First-principles data

Task: estimate the r2SCAN result for Zn on Ta's site in amorphous TaN (mean over sites) (remark: not checked against measurements; a learned potential made the glass).
Answer: E<sub>sub</sub> with μ_Zn and μ_Ta set to the bulk elements 1.86 eV

Q: What does HSE06 give for H_ad–Mo_W complex, free-standing 2H-phase WSe<sub>2</sub> single layer (remark: the same atoms are lower as another defect; a lower bound, as the guest's own compounds aren't counted; not checked against measurements)?
A: The neutral defect formation energy under W-rich conditions (Mo referenced to bcc Mo, H to H<sub>2</sub> gas) is 1.43 eV and the neutral defect formation energy under Se-rich conditions (Mo referenced to bcc Mo, H to H<sub>2</sub> gas) is -0.51 eV.

Q: What does r2SCAN give for an In atom (bonded to 6 O; to 5 O without the defect; 2.71 Å from the defect) at interstitial H (charge +1; as a hydroxyl; nearest metals Zn at 2.4 Å, Zn at 2.5 Å, Zn at 2.6 Å, In at 2.7 Å and Zn at 2.9 Å) in InGaZnO<sub>4</sub> in the amorphous phase (remark: not checked against measurements; a learned potential made the glass; includes a lasting rearrangement of the glass; without the cell's charged background, about 0.2 eV higher per unit of positive charge; with the core hole its sign may differ)?
A: The initial-state indium 1s core-electron binding energy minus its mean value in the film without defects is -0.06 eV and the defect-induced initial-state shift in the In 1s binding energy of the same atom is 0.02 eV.

Task: estimate the optB88-vdW//rev-vdW-DF2 result for C/Ru(10-15) adlayer system with atomic C (1.35 nm² cell).
Answer: adsorbate formation energy averaged over the layer, 0.7 nm⁻², with chemical potentials set by CH<sub>4</sub>(g) and H<sub>2</sub>(g) 1.15 eV and adsorbate formation energy averaged over the layer, 3.0 nm⁻², with chemical potentials set by CH<sub>4</sub>(g) and H<sub>2</sub>(g) 1.21 eV

Q: What does HSE06 on r2SCAN geometries give for Te_Si at the (111) CTB in silicon carbide (space group F-43m) (a rotation twin, charge 0) (remark: not checked against measurements; the cell has little or no gap; the reference site may not be converged; the charge may not stay on the guest; a lower structure may be missing)?
A: The segregation energy at the site closest to the fault plane (negative = bound) is 0.275 eV and the segregation energy at the lowest-energy site near the fault (negative = bound) is 0.127 eV.

Q: What does r2SCAN+rVV10 give for cerium-doped Hf<sub>0.5</sub>Zr<sub>0.5</sub>O<sub>2</sub> in the polar Pca2_1 phase, Ce on 6.25% of cation sites ((111) film at -2% biaxial strain, one quasi-random Hf15Zr15Ce2O64 cell, uniform polarization reversal with the polar and spacer layers swapping roles) (remark: this method missed its lab check; real films switch at far lower fields)?
A: The E<sub>c</sub> (intrinsic, max. path slope, forward) is 9.4 MV/cm and the backward-switching intrinsic E<sub>c</sub>, from the steepest gradient of the energy–polarization path is 8.7 MV/cm.

Task: estimate the rev-vdW-DF2 result for cyclo[CCHCHCHCH] adsorbed on Mo(321) (remark: this method missed its lab check).
Answer: E<sub>f</sub> (vs. CH<sub>4</sub>(g), H<sub>2</sub>(g)) 3.59 eV

Task: estimate the harmonic transition-state theory on r2SCAN+rVV10//rev-vdW-DF2 result for the surface reaction CHCHCHCHCHC(ads) → CHCHCCHCHC(ads) + H(ads) on C49-TiSi<sub>2</sub>(021) with Si termination (lattice parameters a < c < b) (remark: the same calculation in rev-vdW-DF2 missed its lab check on barriers; the barrier may be far too high, as the path may not begin at the reactant's lowest pose).
Answer: log₁₀ of the forward rate constant k<sub>f</sub> (s⁻¹) at 200 °C 5.5, log₁₀ of the forward rate constant k<sub>f</sub> (s⁻¹) at 300 °C 6.8 and log₁₀ of the forward rate constant k<sub>f</sub> (s⁻¹) at 400 °C 7.8

Task: estimate the r2SCAN result for an O atom (bonded to 2 In and 1 Ga; 2.89 Å from the defect) at an O vacancy holding one H (charge -1; as H on metal; the missing O was bonded to 1 Ga and 2 Zn; nearest metals In at 1.6 Å, In at 1.8 Å, Zn at 1.9 Å, Zn at 3.5 Å and In at 3.6 Å) in amorphous indium gallium zinc oxide with an atomic ratio of In:Ga:Zn = 5:1:3 (remark: not checked against measurements; a learned potential made the glass; it may ionize in a larger cell; metals trap two of the electrons, and in HSE06 such forms are almost never as stable as charge +1; without the cell's charged background, about 0.2 eV higher per unit of positive charge; with the core hole its sign may differ).
Answer: initial-state oxygen 1s core-electron binding energy minus its mean value in the film without defects 0.10 eV and defect-induced initial-state shift in the O 1s binding energy of the same atom -0.04 eV

Task: estimate the HSE06-D3(BJ)//r2SCAN+rVV10 result for the reaction Hf* + 4 F* + CH3OH(g) → Hf vacancy + HfF3(OCH3)(g) + HF(g) at a top Hf atom (originally bonded to 5 F and 1 O) on amorphous HfO<sub>2</sub> with 6.7 F/nm² (1.19 nm² cell) (remark: r2SCAN+rVV10 missed its lab check on which materials etch; one patch of a glass that a learned potential made; the surface is metastable, as it has a lower form).
Answer: overall reaction energy per removed atom 4.30 eV

Task: estimate the r2SCAN result for an excess chlorine atom in a-Ti<sub>42</sub>Si<sub>8</sub>N<sub>50</sub> (mean over cells, without zero-point energy) (remark: not checked against measurements; a most stable site has a host atom moved to another place, and a lower one may have been missed; the glass itself settled at a site, which makes this unsure; a site's energy may be too low, if the glass itself settled; the glass itself settled at a saddle, which makes this unsure; for H in metallic glasses such barriers are mostly above the measured ones; a learned potential made the glass).
Answer: activation energy for diffusion 3.82 eV

Task: estimate the rev-vdW-DF2 on r2SCAN+rVV10 geometries result for the reaction Si-CH3 + NH3 → Si-NH2 + CH4 of one molecule with one Si-CH3 bond in porous low-k organosilicate glass (SiCOH) with two methyl groups per three Si atoms (simulated as Si<sub>27</sub>C<sub>18</sub>O<sub>45</sub>H<sub>54</sub>) (at one 1.84 Å bond picked for a low transition state and for a low product, with the attacked Si bonded to 3 O and 1 C, and the leaving C to 3 H and 1 Si at angles of 111°, 111° and 111° to the bond) (remark: not checked against measurements; the glass is a bond-switching model).
Answer: pre-reactive complex energy relative to the separated reactants (free molecule and empty glass) -0.36 eV

Q: What does HSE06 (relaxed in HSE06) give for interstitial H in amorphous In-Ga-Zn oxide (In:Ga:Zn = 2:1:2) (161-atom sample no. 2) (remark: a learned potential made the glass; the activation energy is too high, to judge by measurements)?
A: The percolation threshold energy for long-range hopping above the most stable site, charge state +1 is 1.53 eV.

Task: estimate the r2SCAN result for interstitial N in a stack of amorphous HfO2 between TiN(111) electrodes with 5.2 more O per nm² (1.6 Å from the electrode's outer plane at interface 1, 8.6×10¹³ per cm²) (remark: one site in one model; the defect moves or rebonds away from this site; includes a wider rearrangement of the stack; the oxide holds a little charge at the Fermi level; only its sign was checked against measurements).
Answer: change in n-type Schottky barrier height, ΔSBH_n (positive with rising EWF) -0.10 eV

Q: What does scalar-relativistic r2SCAN give for the isolated neutral Br–Pb diatomic system (lowest electronic state found, head-on collision, by centre-of-mass energy) (remark: not checked against measurements)?
A: The closest-approach distance at 300 eV is 0.964 angstrom, the closest-approach distance at 1000 eV is 0.715 angstrom and the closest-approach distance at 3000 eV is 0.520 angstrom.

Task: estimate the HSE06 on r2SCAN geometries result for an In atom (bonded to 5 O; to 6 O without the defect; 2.49 Å from the defect) at an O vacancy (charge +2; the missing O was bonded to 1 In and 3 Zn; nearest metals Zn at 2.3 Å, Zn at 2.3 Å, Zn at 2.5 Å, In at 2.5 Å and Zn at 3.0 Å) in amorphous indium-zinc oxide (1:1 In:Zn) (remark: such values missed their lab check, which had only other elements; a learned potential made the glass).
Answer: ¹¹⁵In quadrupolar coupling constant C_Q -174 MHz

Task: estimate the HSE06 result for a Si dangling bond (backed by three Si, a centre of the Pb family) near the interface of interface between SiO<sub>2</sub> and Si(110) (0.8 Å into the Si from interface 2) (remark: one site in one model).
Answer: spin-only total magnetic moment of the supercell, charge state +1 0.00 μ_B, closest-neighbor bond length of the Si atom, to another Si, charge state +1 2.315 angstrom and partial charge of the silicon atom from intrinsic atomic orbitals, charge state +1 0.15 e

Q: What does rev-vdW-DF2//r2SCAN+rVV10 give for Hf(OMe)4 adsorbed on Si(100)-(2×1), with one H on each dimer atom (coverage 0.85 per nm², intact) (remark: not checked against measurements; counts from the monomer, though the vapour can be largely dimers)?
A: The electronic adsorption energy ΔE<sub>ads</sub>, exothermic negative is -0.44 eV.

Task: estimate the scalar-relativistic r2SCAN result for the isolated neutral Ti–Kr diatomic system (lowest electronic state found, relative to the separate atoms) (remark: not checked against measurements).
Answer: interaction energy at a separation of 0.6 Å 781.9 eV, interaction energy at a separation of 0.7 Å 485.5 eV and interaction energy at a separation of 0.8 Å 310.1 eV

Task: estimate the B2GP-PLYP-D3(BJ)//ωB97X-D3(BJ) result for the process e⁻ + C<sub>2</sub>H<sub>3</sub>Cl → CHCl + CH<sub>2</sub>⁻ (dissociative attachment, gas phase) (parent molecule: chloroethylene) (remark: not checked against measurements; a ground state's spin is unsure).
Answer: E<sub>th</sub> (thermochemical, 0 K) 6.50 eV

Q: What does scalar-relativistic r2SCAN give for the isolated neutral Te–W diatomic system (lowest electronic state found, relative to the separate atoms) (remark: not checked against measurements; lacks spin-orbit coupling, which matters here)?
A: The interaction energy at a separation of 1.1 Å is 195.0 eV, the interaction energy at a separation of 1.2 Å is 128.1 eV, the interaction energy at a separation of 1.3 Å is 85.07 eV, the interaction energy at a separation of 1.4 Å is 56.76 eV, the interaction energy at a separation of 1.5 Å is 37.31 eV and the interaction energy at a separation of 1.6 Å is 23.30 eV.

Task: estimate the HSE06 result for Ni substituting for Ge (NiGe) in rutile germanium dioxide (in its lowest form at each charge) (remark: not checked against measurements).
Answer: hydrostatic strain-induced shift in formation energy for charge state q = 0 at ΔV/V = -1.5% -51 meV, hydrostatic strain-induced shift in formation energy for charge state q = 0 at ΔV/V = +1.5% 48 meV, formation enthalpy change of the defect in charge state 0 with -2% equibiaxial strain in the (001) plane -102 meV, formation enthalpy change of the defect in charge state 0 with +2% equibiaxial strain in the (001) plane 96 meV, change in defect formation energy at -1% strain under uniaxial stress along [100], charge state 0 -14 meV and change in defect formation energy at +1% strain under uniaxial stress along [100], charge state 0 13 meV

Q: What does r2SCAN on HSE06 geometries give for interstitial N in alpha-quartz SiO2 (space group P3221) (charge -2, spin 1/2, about C1 symmetry, nucleus: N with 2 Si at 1.73 to 1.76 Å, part of the defect and with the most spin) (remark: this charge is never the stable one)?
A: The C<sub>Q</sub>(¹⁴N) is 4.31 MHz and the Voronoi spin population of the atom is 0.705 electrons.

Q: What does r2SCAN+rVV10//rev-vdW-DF2 give for decomposition of adsorbed Ti(NH₂)I₄ to adsorbed TiI₄ and adsorbed NH₂ on N/Ti-terminated TiN(100) (remark: this method puts whole depositions too far uphill; an adsorbed state has a lower form, perhaps behind a barrier)?
A: The energy change of the surface reaction, each species adsorbed on its own is 1.66 eV.